Simulation summary

Task: estimate the HSE06 ΔSCF on r²SCAN+rVV10 geometries result for a surface Zn atom (bonded to 3 O, and to O of the adsorbate; level with the adsorbate-free surface's top heavy atom; Zn-O 1.93 to 2.07 Å, Zn-adsorbate O 1.94 Å) beside reacted HCOOH (split into CHO2 (on Zn) and H (on O)) on bare wurtzite ZnO(10-10) (coverage 0.75 per nm²) (remark: its calibration, in a metal, may not carry over; other products may be lower).
Answer: core-level Zn 2p3/2 binding energy (from the vacuum level of the adsorbate-free surface, calibrated to one measured line) 1026.84 eV